DFT results

Mo(C6H6)2 adsorbed on Mo(321) by optB88-vdW//rev-vdW-DF2 (remark: the same calculation in rev-vdW-DF2 missed its lab check on binding energies) => G_ads (harmonic), 10 Pa, 200 °C -3.42 eV, G_ads (harmonic), 10 Pa, 300 °C -3.16 eV, G_ads (harmonic), 10 Pa, 400 °C -2.90 eV
Hacac adsorbed on Rh(211), Hacac: acetylacetone (enol) by optB88-vdW//rev-vdW-DF2 (remark: the same calculation in rev-vdW-DF2 missed its lab check on binding energies) => G_ads (harmonic), 10 Pa, 200 °C -0.61 eV, G_ads (harmonic), 10 Pa, 300 °C -0.32 eV, G_ads (harmonic), 10 Pa, 400 °C -0.03 eV
MoF4/MoSi2(110) (tetragonal phase, Mo/Si-terminated) by rev-vdW-DF2 (remark: this method missed its lab check on binding energies) => G_ads (harmonic), 10 Pa, 200 °C -2.54 eV, G_ads (harmonic), 10 Pa, 300 °C -2.24 eV, G_ads (harmonic), 10 Pa, 400 °C -1.94 eV
PF3 adsorbed on the Ru(0001) surface by RPBE//rev-vdW-DF2 (remark: the same calculation in rev-vdW-DF2 missed its lab check on binding energies) => G_ads (harmonic), 10 Pa, 200 °C 0.06 eV, G_ads (harmonic), 10 Pa, 300 °C 0.31 eV, G_ads (harmonic), 10 Pa, 400 °C 0.56 eV